DFT results

monoclinic Al2S2Se [C2/m, monoclinic], nanosheet, 1-layer slab by HSE06+D3 -> mean distance to the nearest neighbour 2.289 Å, height between the outermost atoms 3.141 Å, lattice constant a 3.542 Å, lattice constant b 6.039 Å
ordered HfS1.5Te0.5, As_Te defect in a sheet, site fraction 1/6 by GAM -> computed gap between filled and empty levels 0.000 eV
tetragonal NiRu4Hf5 [P4/mmm, tetragonal], (110) facet, thickness t = 4.5 Å by r2SCAN+rVV10 -> work function 4.16 eV
monoclinic ordered Mg0.5Zn0.5Te0.125S0.125Se0.75 [Cm, monoclinic] by PBEsol -> mean electron effective mass 0.14 m_e
orthorhombic Au2BaSiSe4 [I222, orthorhombic], (001) facet, thickness t = 4.1 Å by PBEsol -> electron affinity 3.44 eV
tetragonal Ta2ZrSi2 [P4/mbm, tetragonal], (101) facet, thickness t = 9.3 Å by SOGGA -> density of states within about 0.2 eV of the Fermi level 0.621 states/eV per atom
monoclinic ordered In0.125Ga0.5Al0.375As [Pm, monoclinic] by r2SCAN -> lattice constant a 7.010 Å, lattice constant b 4.047 Å, lattice constant c 13.44 Å
RuBiSb [P21/c], (010) surface, 6.8 Å film by MACE-MPA-0 (machine-learned potential) -> surface energy 0.80 J/m2
rhombohedral ordered Hg0.5Zn0.5Se0.25Te0.75 [R3m, rhombohedral], P_Se defect, site fraction 1/4 by HSE06 -> computed widest gap near the Fermi level 0.510 eV, computed gap between filled and empty levels 0.000 eV
trigonal V8Nb3Zr [P3m1, trigonal], Vac_Nb^{×} defect (next to 4 Nb and 12 V), 36-atom cell, μi = μi(pure element) by PET-OMat-S (machine-learned potential) -> formation energy 4.74 eV
tetragonal Hf2Si [I4/mcm, tetragonal] by r2SCAN-L (remark: doubtful: it includes the strain energy of another functional's geometry) -> formation energy -0.71 eV/atom; vs experiment: formation enthalpy -0.65 eV/atom (298 K)
Rb2NaHgF6 [I4/m] by PBEsol -> density of states within about 0.4 eV of the Fermi level 0.506 states/eV per atom
Co4Ga3Al [P4/mmm], (110) surface, 6.0 Å film by PBEsol -> surface energy 1.94 J/m2
Ir3Co [P-6m2], (11-20) surface, 4.0 Å film by PBEsol+SOC (remark: doubtful) -> net magnetic moment 0.50 μB/atom
rhombohedral InTe [R-3m, rhombohedral], nanosheet, 1-layer slab by r2SCAN+D3(BJ) -> cleavage energy 0.24 J/m2
Na2Cu2ZrS4 [C2/m] by SevenNet-0+D3(BJ) (machine-learned potential) -> formation energy -1.13 eV/atom
CsCl-type RhIn [Pm-3m] by LDA -> density of states within about 0.4 eV of the Fermi level 0.516 states/eV per atom
Ca3PdGa3Ge2 [P31m], neutral Pd-on-Ge antisite, 54-atom cell by HSE06 -> density of states within about 0.4 eV of the Fermi level 0.263 states/eV per atom
tetragonal MoTa6 [I4/mmm, tetragonal], Sn_Ta defect (site 2 of 3), site fraction 1/30 by PBEsol -> substitution energy -0.13 eV
monoclinic Zn5MgSSe5 [Pm, monoclinic], I_Se defect (site 5 of 5), site fraction 1/10 by r2SCAN -> lattice constant a 7.059 Å, lattice constant b 4.065 Å, lattice constant c 9.919 Å, mean distance from the doped site to its 4 nearest neighbours 2.820 Å, change in volume per atom 4.350 %
monoclinic VZrNb2B3 [Cm, monoclinic] by r2SCAN -> formation energy -0.44 eV/atom
trigonal ScRbGeCl6 [P312, trigonal] by PBEsol (remark: doubtful) -> hole mass (harmonic mean over directions) 7.450 m_e
monoclinic ordered Mg0.5Cd0.5HfTiO5 [Cm, monoclinic] by WC (remark: doubtful: it includes the strain energy of another functional's geometry) -> energy of mixing from MgHfTiO5 and CdHfTiO5 in the Cmc21 structure 2.872 meV/atom
BaNbAs [P4/nmm], neutral Ba interstitial, 48-atom cell by r2SCAN -> largest shift of a host atom 0.302 Å
MgLaNO [Pca21], (100) surface, 5.7 Å film by SevenNet-l3i5 (machine-learned potential) -> surface energy 0.69 J/m2
tetragonal Cu2RhSc [P4/mmm, tetragonal], Rh_Cu^{×} defect, cell size N_atoms = 32 by r2SCAN -> density of states within about 0.4 eV of the Fermi level 0.180 states/eV per atom
Ba2Bi [I4/mmm], Pb substituting for Bi, 1 in 10 by PBEsol -> substitution energy 0.93 eV
tetragonal Zn2Ni5As [I4/mmm, tetragonal] by LDA (remark: doubtful: it includes the strain energy of another functional's geometry) -> formation energy -0.22 eV/atom
monoclinic ordered Sn0.125Si0.875C [C2, monoclinic], V_Si^{×} defect (site 4 of 4), cell size N_atoms = 48 by HSE06 -> computed widest gap near the Fermi level 0.626 eV, computed gap between filled and empty levels 0.430 eV, net spin moment of the cell 2 μB, largest spin moment on one atom 0.459 μB
MoPtNi2 [Pnma], Au substituting for Pt, 1 in 8 by PBEsol -> density of states within about 0.4 eV of the Fermi level 0.790 states/eV per atom
Cu2Sb2S5, Sn substituting for Sb in a sheet, 1 in 8 by r2SCAN+D3(BJ)-ATM (remark: doubtful: the cells may differ in a second way, such as a distortion that only some of them made, so their differences needn't come from the stated change) -> substitution energy -0.56 eV
InSb, Sr_In defect, site fraction 1/16 by r2SCAN+D3(BJ) (remark: doubtful) -> net spin moment of the cell 0.000 μB, largest spin moment on one atom 0.000 μB